HSE03 run on Bi2ScAlO6 (space group R3, no. 146) (remark: doubtful: it includes the strain energy of another functional's geometry) finished: mixing enthalpy with respect to R3c BiAlO3 and R3c BiScO3 = 12.28 meV/atom